When polar orthorhombic (Pca21) ZrO2 with Ge on 3.12% of the cation sites and Sn on 3.12% of the cation sites (stress-free, one quasi-random Zr30GeSnO64 cell) is calculated with r²SCAN (remark: not checked against measurements), the Hill bulk modulus is 180 GPa and the Hill shear modulus is 95 GPa. When the Au_C defect in diamond (C) (charge +2, spin 1/2, about C3v symmetry, nucleus: C with 3 C at 1.48 to 1.51 Å and 1 Au at 1.90 Å, 3.16 Å from the atom with the most spin, mean of 3 alike) is calculated with DD-PBE0 on HSE06 geometries, the isotropic ¹³C hyperfine coupling a is 3.08 MHz, the axial ¹³C hyperfine coupling b (A∥ = a + 2b) is 5.23 MHz and the net spin on the atom (in its Voronoi cell) is 0.041 electrons.